With r2SCAN+U, we obtain for hexagonal Rb₂MnF₆ [P6₃mc] (remark: the magnetic order is undecided) a net magnetic moment μ of 0.3 μB/atom. With r2SCAN, we obtain for tetragonal FeNi₁₂Si₃ [P4/mmm] (remark: the magnetic order is undecided) a net magnetic moment μ of 0.4 μB/atom. Calculations on Y15MnO16(O2)8 [Cm] with r2SCAN (remark: the magnetic order is undecided) yield a net magnetic moment μ of 0.1 μB/atom. Calculations on Ba7La16Cu4CoPt4O40 [P1] with r2SCAN+U (remark: the magnetic order is undecided) yield a net magnetic moment μ of 0.0 μB/atom.